Formula & Space group & Case & Functional & Calculated band gap [eV] \\
\hline
NiCoZr$_{4}$ (100) surface & I422 & 6.3 Å thick layer & DFT-HSE06 & 0.00 \\
IrF3 & R-3c & (10-10) surface, 5.7 Å film & HSEsol & 1.54 \\
Co$_{2}$YBGe & - & slab cut parallel to the (100) plane, slab thickness of about 7 Å, indexed in the ordered cell, Co atoms nearest the surface replaced with Pt & DFT-HSE06 & 0.00 \\
ZrY$_{2}$P$_{3}$ (100) surface & I4/mmm & 3.9 Å thick layer & vdW-DF3-opt1 & 0.00 \\
W$_{2}$Ta$_{3}$C$_{5}$ (010) surface & Immm & 4.4 Å thick layer & DFT-HSE06 & 0.00 \\
Zn$_{2}$CdSe$_{3}$ (010) surface & Cc & 6.1 Å thick layer & DFT-HSE06 & 2.63 \\
Mg3YSc3 & P63/m & (0001) surface, 10.5 Å film & HSE03 & 0.00 \\
La2Ni2Ag & P4/mbm & (101) surface, 6.8 Å film & DFT-HSE06 & 0.00 \\
Al$_{2}$Fe$_{3}$ & Fdd2 & - & HISS & 0.00 \\
CuAg3Ga2Al2Te8 & C2 & - & evGW0@r2SCAN & 0.98 \\
Rh$_{2}$YB$_{2}$C (100) surface & I4/mmm & 7.5 Å thick layer & rev-vdW-DF2 & 0.00 \\
ZnAuGe (110) surface & F-43m & 10.7 Å thick layer & DFT-r2SCAN & 0.00 \\
RbKGeF6 & P3m1 & - & WC & 6.07 \\
CeLi$_{3}$Sb$_{2}$ (10-10) surface & P-3m1 & 15.7 Å thick layer & PBEsol+SOC & 0.00 \\
Pb$_{3}$Th & - & slab cut parallel to the (111) plane, approximately 11 Å thick & optB86b-vdW & 0.00 \\
AgAsO3 & R-3 & (11-20) surface, 9.8 Å film & DFT-HSE06 & 2.60 \\